Ag2HgTeBr2 [Cmc21] | DFT (r2SCAN) | atomic volume 30.6 A^3/atom
Mn5B3 [I4/mcm], (114) surface | DFT (r2SCAN) | surface energy 2.53 J/m^2
HfZr2N4 [Cmcm] | hybrid DFT (HSE06) | HSE06 Young's modulus 319 GPa | shear modulus μ 124.5 GPa | HSE06 bulk modulus 244 GPa | Poisson ratio ν of the polycrystalline aggregate 0.282
CuCrRhSe4(103) surface [Imma] | DFT (r2SCAN) | surface energy 0.76 J/m^2
Hf3V2Ge3 [P63/mcm] | r2SCAN with spin-orbit coupling, self-consistent | MAE per unit volume K in r2SCAN with self-consistent spin-orbit coupling -3.853 MJ/m³ | self-consistent r2SCAN magnetic anisotropy energy per magnetic atom -1.622 meV
RbTmW2O8 [C2/c] | hybrid DFT (HSE06) | mass density 7.88 g/cm3 | decomposition energy (negative if stable) 17 meV/atom
diaspore (AlO(OH)) | r2SCAN+rVV10 | net magnetization 0.00 μB per atom
Co3MnO8 [P63mc] | PBEsol+DMFT at 600 K, paramagnetic | largest instantaneous local magnetic moment along one axis from DMFT 3.10 μB | largest long-time local moment (z component, paramagnetic DMFT) 2.85 μB | E_g (DMFT, paramagnetic) 0.0 eV
ScAsO3 [R3m] | DFT (r2SCAN) | mass density 3.84 g/cm3 | decomposition energy (negative if stable) 29 meV/atom | cohesive energy E_c 5.62 eV atom⁻¹
TmPdSn [P-62m] | DFT (r2SCAN) (remark: 4f moments left out) | net magnetization 0.00 μB per atom
cubic perovskite AgMgF3 [Pm-3m] | AFQMC on cohesion (with the RPA's size correction) | AFQMC cohesive energy 4.159 eV atom⁻¹ | correlation share of E_coh 26 %
Ba2CuO2Cl [R-3m] | r2SCAN+rVV10 | shear modulus μ 15 GPa | elastic modulus 42 GPa
BaLa3MgAlO8 [Amm2] | hybrid DFT (HSE06) | atomic volume 13.5 A^3/atom
SrCa(O2)2 [C2] | G0W0 with spin-orbit coupling | calculated band-gap energy 6.28 eV
cubic BaF2 | r2SCAN+rVV10 | E_form -4.22 eV atom⁻¹ [measured: formation enthalpy -1207.1 kJ/mol (298 K)]
Li4TiO4 [Cmcm] | DFT (r2SCAN) | calculated band-gap energy 5.21 eV